Calculated properties

SnCd<sub>2</sub>Pb<sub>2</sub>Se<sub>5</sub> (space group #166), (100) surface, 10.7 Å slab by LDA (remark: doubtful: it includes the strain energy of another functional's geometry) -> surface energy 0.7 J/m^2
CoFe<sub>4</sub>Si (space group #123) by HSE06 (remark: doubtful: it includes the strain energy of another functional's geometry) -> formation energy per atom -0.2 eV/atom
InGa3Se4Te2 (space group Cm) by PBEsol -> VRH shear modulus G 16.22 GPa, VRH Young's modulus 40.61 GPa, ν (Hill average) 0.252
Ba3As2S8 (space group P-3m1) by rSCAN -> conduction-band effective mass 0.41 mₑ
Y3ZnGa2 (space group P4/mmm), (110) surface, 9.9 Å film by PBEsol -> density of states within about 0.2 eV of the Fermi energy 0.735 states/eV per atom
MgSr<sub>3</sub>N (space group #166), P replacing N, 1 out of 7 by SevenNet-l3i5 (machine-learned potential) -> substitutional energy -1.2 eV
GaPt<sub>2</sub>Zr<sub>2</sub> (space group #15), (010) surface, 5.6 Å slab by r2SCAN+SOC (remark: doubtful: it includes the strain energy of another functional's geometry) -> surface energy 1.8 J/m^2
ZnCdSiO<sub>4</sub> (space group #8), neutral vacancy on the Cd sublattice (6-fold site), pure-element reservoirs, 28-atom supercell by HSE06 (remark: doubtful: it includes the strain energy of another functional's geometry) -> energy of formation 4.9 eV
Ga<sub>2</sub>Cu<sub>8</sub>ScGd (space group #115) by PBEsol -> theoretical band gap 0.0 eV
AlPd<sub>3</sub> (space group #140), (101) surface, 4.4 Å slab by r2SCAN+SOC -> density of states within about 0.2 eV of the Fermi energy 0.498 states/eV per atom
TiSn2PtSe8 (space group P1), neutral Sn vacancy (site 2 of 2), 24-atom cell, from the pure elements by HSE06 (remark: doubtful: it includes the strain energy of another functional's geometry) -> energy of formation 2.0 eV
Sc<sub>5</sub>YP<sub>6</sub> (space group #12), (010) surface, 16.9 Å slab by HSE06 -> theoretical band gap 0.0 eV
Ag<sub>2</sub>Ca<sub>3</sub> (space group #127), (100) surface, 4.0 Å slab by HSE12s+SOC -> work function Φ 2.8 eV
AgAu<sub>4</sub>Pd<sub>4</sub> (space group #139) by r2SCAN -> theoretical band gap 0.0 eV
Zn<sub>5</sub>Hg<sub>2</sub>S<sub>6</sub>Te (space group #160), Bi replacing S (site 2 of 6), 1 out of 18 by SevenNet-0 (machine-learned potential) -> substitutional energy 1.1 eV
LaMg<sub>3</sub>Ca<sub>2</sub> (space group #123), neutral Mg on the La site, pure-element reservoirs, 72-atom supercell by MS-B86bl (remark: doubtful: it includes the strain energy of another functional's geometry) -> energy of formation 0.3 eV
Zn<sub>2</sub>Ca<sub>3</sub>Sr (space group #99), (110) surface, 7.9 Å slab by HSE06 -> work function Φ 2.9 eV
MnAuCs<sub>2</sub>Br<sub>6</sub> (space group #139) by HSE06 -> formation energy per atom -1.3 eV/atom
LiCaCoH6 (space group F-43m) by PBEsol+DMFT -> long-time d-shell moment in the paramagnet (maximum over sites) 0.040 μ_B, max. instantaneous d moment 1.183 μ_B
Pd<sub>5</sub>Hf<sub>3</sub> (space group #123) by r2SCAN+rVV10 -> density of states within about 0.4 eV of the Fermi energy 0.498 states/eV per atom
Al<sub>2</sub>GaC (space group #194), Si replacing Ga, 12.5% Si doping by r2SCAN -> lattice parameter a 3.053 Å, cell parameter along the c axis 13.14 Å, average distance from the impurity site to the 12 nearest atoms 2.941 Å, ΔV<sub>atom</sub>/V<sub>atom</sub> -0.592 %
HgBeS<sub>2</sub> (space group #122) by PBEsol -> theoretical minimum direct energy gap 1.523 eV
Bi<sub>3</sub>Pd<sub>12</sub>Zr (space group #123), neutral vacancy on the Pd sublattice (site 3 of 5), supercell size: 32 atoms by SOGGA (remark: doubtful: the average over energy may be far from the value at the Fermi level itself, and can even change the other way) -> density of states within about 0.4 eV of the Fermi energy 0.535 states/eV per atom
NiRuW<sub>2</sub> (space group #123) by TASK -> density of states within about 0.4 eV of the Fermi energy 0.539 states/eV per atom
TeSe2, sheet by SCAN+rVV10 -> electron affinity 5.2 eV
Ga<sub>4</sub>Pt<sub>3</sub>IrLa<sub>2</sub> (space group #21), Zn replacing Ga (site 2 of 3), 1 out of 12 by r2SCAN -> density of states within about 0.4 eV of the Fermi energy 0.536 states/eV per atom
CuAu-type InCuS<sub>2</sub>, Cr replacing In, 1 out of 8 by r2SCAN+rVV10 -> M<sub>tot</sub> per cell 3 μ_B, maximum spin magnetic moment on a single atom 3.059 μ_B
MgHg2Zn2Te5 (space group R3m), (11-20) surface, 4.5 Å film by HSE06 -> valence band maximum below the vacuum level 5.8 eV
Ni<sub>4</sub>Co<sub>3</sub> (space group #139), Zn replacing Co (next to 4 Co and 8 Ni), 16.7% Zn doping by r2SCAN+rVV10 -> density of states within about 0.4 eV of the Fermi energy 0.944 states/eV per atom, DOS spin polarization near E<sub>F</sub> -69.07 %, M<sub>tot</sub> per cell 14.3 μ_B, maximum spin magnetic moment on a single atom 1.966 μ_B
Pt<sub>8</sub>SrBaB<sub>2</sub> (space group #191), neutral interstitial Ba, supercell size: 36 atoms by HISS (remark: doubtful: a label or description may not fit the structure that was computed) -> density of states within about 0.4 eV of the Fermi energy 0.250 states/eV per atom
In<sub>7</sub>Ni<sub>3</sub> (space group #229), Mg replacing In (4-fold site), 1 out of 28 by SG4 (remark: doubtful: it includes the strain energy of another functional's geometry) -> substitutional energy 0.0 eV
ZnNiBe<sub>6</sub> (space group #166) by r2SCAN -> lattice parameter a 3.677 Å, cell parameter along the c axis 18.17 Å, mass density 4.171 g cm⁻³, average nearest-neighbor distance 2.187 Å, min. internuclear distance 2.159 Å